First-principles data

Crystal  Symmetry  Functional  Result
hexagonal WS<sub>2</sub>(0001) on a tetragonal Cu<sub>2</sub>WS<sub>4</sub>(001) substrate  -  r2SCAN+rVV10  work of separation 0.289 J/m²; shortest distance across 3.42 Å; interface dipole 0.0193 eV
tetragonal PtS(112) on a rhombohedral KNO<sub>3</sub>(11-20) substrate  -  r2SCAN+rVV10 with HSE06 band edges  valence offset (film less substrate) 3.43 eV; conduction offset (film less substrate) -0.0533 eV
CuGa3P2Se2  P-4m2  DFT (r2SCAN)  magnetic moment 0.00 μB/atom
cubic Na(110) on a cubic LaRu<sub>2</sub>(111) substrate  -  r2SCAN+rVV10  shortest distance across 2.99 Å
β-Ga<sub>2</sub>O<sub>3</sub>/β-Al<sub>0.5</sub>In<sub>0.25</sub>Ga<sub>1.25</sub>O<sub>3</sub> heterojunction (substrate: β-Ga<sub>2</sub>O<sub>3</sub>(010))  -  a dielectric-dependent hybrid + spin-orbit coupling  electron barrier from the first layer into the second 0.230 eV; calculated first layer's gap 5.04 eV; calculated second layer's gap 5.17 eV
Pb5Te4Se  I4/mmm  r2SCAN+rVV10  density 8.13 g/cm³; energy above competing phases 15 meV/atom; cohesive energy 3.33 eV/atom
cubic Na(100) on an orthorhombic ZrSi<sub>2</sub>(001) substrate, lattice match 3  -  r2SCAN+rVV10  work of separation 0.914 J/m²; shortest distance across 2.76 Å; contact potential -1.74 eV
cubic Ni(100) on a tetragonal MnPt(001) substrate  -  r2SCAN+rVV10  work of separation 4.02 J/m²; shortest distance across 2.36 Å; contact potential 0.518 eV